{"compound": "LiBa2RuO6", "space_group": "R-3m", "system": "Mg substituting for Li, 1 in 4", "method": "SevenNet-l3i5 (machine-learned potential)", "substitution energy [eV]": -2.69}
{"compound": "Nb4Mo5", "space_group": "P-3m1", "system": "W substituting for Nb (next to 8 Mo and 6 Nb), 1 out of 16", "method": "DFT-HSE06", "substitution energy [eV]": 0.20}
{"compound": "BaRh2GaAs", "space_group": "I4mm", "system": "Al substituting for Ga, 1 out of 5", "method": "PET-MAD-S 1.6 (machine-learned potential)", "substitution energy [eV]": 0.01}
{"compound": "MoAl5", "space_group": "C2/c", "system": "Au substituting for Al (next to 10 Al and 2 Mo), 1 in 30", "method": "DFT-r2SCAN", "substitution energy [eV]": -0.30}
{"compound": "Y6Sb2As3Te", "space_group": "P-1", "system": "Mo substituting for Sb, 1 out of 6", "method": "DFT-HSE06", "remark": "doubtful: it includes the strain energy of another functional's geometry", "substitution energy [eV]": 6.50}
{"compound": "wurtzite-stannite Cu2CdSiS4", "system": "Br substituting for S (site 2 of 3), 1 out of 16", "method": "r2SCAN+D3(BJ)", "substitution energy [eV]": 1.98}
{"compound": "MgZrGa6", "space_group": "P4/mmm", "system": "Cd substituting for Ga (site 2 of 2), 1 out of 24", "method": "WC", "remark": "doubtful: it includes the strain energy of another functional's geometry", "substitution energy [eV]": 0.34}
{"compound": "stannite-type Cu2ZnSnSe4", "system": "Bi substituting for Cu, 1 out of 10", "method": "DFT-r2SCAN", "remark": "doubtful", "substitution energy [eV]": 2.14}
{"compound": "ZnGeO3 ilmenite", "system": "Sn substituting for Zn, 1 out of 8", "method": "TM", "remark": "doubtful: it includes the strain energy of another functional's geometry", "substitution energy [eV]": 2.23}
{"compound": "beta-PdCu", "system": "Ta substituting for Cu, 1 out of 16", "method": "DFT-r2SCAN", "substitution energy [eV]": -1.95}
{"compound": "βII-Li2FeSiO4", "system": "Cr substituting for Fe, 1 out of 4", "method": "optB88-vdW", "remark": "doubtful: it includes the strain energy of another functional's geometry", "substitution energy [eV]": -0.36}
{"compound": "Zr4CoAg", "space_group": "P4/mcc", "system": "Nb substituting for Zr, 1 out of 16", "method": "DFT-HSE06", "substitution energy [eV]": 0.32}
{"compound": "orthorhombic CaGe2O5", "system": "Mn substituting for Ca, 1 out of 4", "method": "DFT-r2SCAN", "substitution energy [eV]": 3.61}
{"compound": "InAl6P4As3", "space_group": "R3m", "system": "Ge substituting for P (site 3 of 4), 1 out of 12", "method": "SOGGA", "remark": "doubtful: it includes the strain energy of another functional's geometry", "substitution energy [eV]": 1.87}
{"compound": "GeSi5C5Sn", "space_group": "P3", "system": "vanadium substituting for Si (site 1 of 3), 1 out of 15", "method": "DFT-r2SCAN", "substitution energy [eV]": 1.33}
{"compound": "HfWSi", "space_group": "Pnma", "system": "Zn substituting for Si, 1 out of 8", "method": "PET-OMat-S (machine-learned potential)", "substitution energy [eV]": 1.74}
{"compound": "MoVSe4", "space_group": "Pmma", "system": "Bi substituting for Se (next to 1 Mo and 2 V), 1 out of 16", "method": "r2SCAN+rVV10", "substitution energy [eV]": 1.79}
{"compound": "Ag2W2O7", "space_group": "P-1", "system": "Mo substituting for W (5-fold site), 1 out of 8", "method": "DFT-PBEsol", "substitution energy [eV]": 0.71}
{"compound": "D022 NbAl3", "system": "Ni substituting for Al (site 1 of 2), 1 out of 27", "method": "SCAN+rVV10", "remark": "doubtful: it includes the strain energy of another functional's geometry", "substitution energy [eV]": 1.19}
{"compound": "CaNiGe", "space_group": "P4/nmm", "system": "Ga substituting for Ge, 1 out of 8", "method": "DFT-PBEsol", "substitution energy [eV]": 0.41}
{"compound": "MgZnGa", "space_group": "P-6m2", "system": "In substituting for Zn, 1 out of 12", "method": "PET-OMAD-S (machine-learned potential)", "remark": "doubtful: the cell's symmetry or starting geometry may have kept it from a lower structure", "substitution energy [eV]": 0.38}
{"compound": "AuAgF5", "space_group": "C2/c", "system": "Cd substituting for Ag, 1 in 4", "method": "rev-vdW-DF2", "substitution energy [eV]": -2.99}
{"compound": "HfCuAl2", "space_group": "P4/mmm", "system": "vanadium substituting for Hf, 1 out of 8", "method": "r2SCAN+D3(BJ)", "substitution energy [eV]": 0.79}
{"compound": "CaAuZn3", "space_group": "C2/c", "system": "Cd substituting for Au, 1 out of 6", "method": "DFT-r2SCAN", "substitution energy [eV]": 1.07}